DFT results

[Zr(C2H4NO2)2(OH)2(H2O)] dissolved in water, capped octahedral, singlet, ligand bound by 2 amine N and 2 carboxyl O; ligand, in any protonation state: glycinate; ωB97M-V/SMD//B3LYP-D4 with no outer waters; minimum Wiberg bond order between Zr and a carboxyl O of the ligand: 0.45; maximum bond order (Wiberg) between Zr and a coordinated carboxyl O: 0.50; lowest Wiberg bond order from Zr to the ligand's amine N: 0.34; highest Wiberg bond order from Zr to the ligand's amine N: 0.36; lowest Zr–hydroxide bond order (Wiberg): 0.82; largest Zr–hydroxide Wiberg bond order: 0.83
aqueous species Zr(C3H2O4)(OH)3(H2O)⁻, distorted octahedral, singlet, ligand bound by 2 carboxyl O; ligand, in any protonation state: malonate; ωB97M-V/SMD//B3LYP-D4 with no outer waters; minimum Wiberg bond order between Zr and a carboxyl O of the ligand: 0.45; maximum bond order (Wiberg) between Zr and a coordinated carboxyl O: 0.47; lowest Zr–hydroxide bond order (Wiberg): 0.81; largest Zr–hydroxide Wiberg bond order: 0.84; zirconium–water Wiberg bond order (WBO): 0.25
aqueous [Zr(C3H2O4)(OH)2(H2O)3], distorted pentagonal bipyramidal, singlet, ligand bound by 2 carboxyl O; ligand, in any protonation state: malonate; ωB97M-V/SMD//B3LYP-D4 with no outer waters; minimum Wiberg bond order between Zr and a carboxyl O of the ligand: 0.49; maximum bond order (Wiberg) between Zr and a coordinated carboxyl O: 0.51; lowest Zr–hydroxide bond order (Wiberg): 0.78; largest Zr–hydroxide Wiberg bond order: 0.89; min. Zr–O(aqua) Wiberg bond order (WBO): 0.29; max Wiberg BO for Zr–aqua bonds: 0.31